DFT results

Fe_4 on one layer of hexagonal BN (h-BN), lowest-energy 2D structure, lying flat by r2SCAN+rVV10 (remark: the flat form isn't level) -> min. d(Fe–Fe), intracluster 2.25 Å, shortest adsorbate–N(surface) distance 2.12 Å, cluster charge by Bader (QTAIM) partitioning 0.54 e, Hirshfeld-partitioned net spin moment on the supported cluster 12.3 Bohr magnetons, adhesion energy relative to the free cluster frozen in its supported geometry (positive = bound) 0.95 eV
Fe_5/ML-MoSe2 (ML = monolayer), lowest-energy non-flat-lying structure by r2SCAN+rVV10 -> min. d(Fe–Fe), intracluster 2.31 Å, shortest adsorbate–Se(surface) distance 2.40 Å, cluster charge by Bader (QTAIM) partitioning 0.92 e, Hirshfeld-partitioned net spin moment on the supported cluster 15.8 Bohr magnetons, adhesion energy relative to the free cluster frozen in its supported geometry (positive = bound) 2.58 eV